First-principles data

Q: What does DFT (PBEsol) give for Ru3Co2NiAl6 (space group No. 164)?
A: The formation energy from the elements is -0.65 eV atom⁻¹.

Task: estimate the MACE-MPA-0 (machine-learned potential) result for Ag2AlGaSe4 (space group I-4).
Answer: formation energy from the elements -0.55 eV atom⁻¹

Task: estimate the r2SCAN+D4 result for Bi2S3 (space group No. 166) (remark: doubtful: it includes the strain energy of another functional's geometry).
Answer: formation energy from the elements -0.47 eV atom⁻¹
In the lab, Bi2S3 (Pnma) shows a formation enthalpy of -0.297 eV/atom (298 K).

Q: What does PBE+D3(BJ) give for ZnIn2TeSe3 (space group Cm)?
A: The formation energy from the elements is -0.49 eV atom⁻¹.

Task: estimate the DFT (PBE) result for minrecordite CaZnC2O6.
Answer: formation energy from the elements -1.97 eV atom⁻¹

Task: estimate the DFT (PBEsol) result for Y3InP4 (space group Pm-3m).
Answer: formation energy from the elements -1.20 eV atom⁻¹

Task: estimate the DFT (LDA) result for Hf3CoNiSi3 (space group No. 36) (remark: doubtful: it includes the strain energy of another functional's geometry).
Answer: formation energy from the elements -0.93 eV atom⁻¹

Task: estimate the DFT (LDA) result for SnPb3Ge2Si2 (space group No. 42).
Answer: formation energy from the elements 0.28 eV atom⁻¹

Q: What does PBE+D3(BJ) give for cubic ZnIn2S4 (space group Fd-3m)?
A: The formation energy from the elements is -0.84 eV atom⁻¹.

Q: What does r2SCAN+rVV10 give for LuN (space group No. 225) (remark: doubtful: it includes the strain energy of another functional's geometry)?
A: The formation energy from the elements is -2.30 eV atom⁻¹.
In experiments on it, the formation enthalpy is -339 kJ/mol (rock salt).

Q: What does DFT (PBE) give for SnGeSiN4 (space group No. 11) (remark: doubtful: it includes the strain energy of another functional's geometry)?
A: The formation energy from the elements is -0.20 eV atom⁻¹.

Task: estimate the DFT (PBE) result for SiSn (space group No. 216) (remark: doubtful: it includes the strain energy of another functional's geometry).
Answer: formation energy from the elements 0.15 eV atom⁻¹